[TM] V2Fe (space group Fddd): density of states within about 0.2 eV of the Fermi level = 0.848 states/eV per atom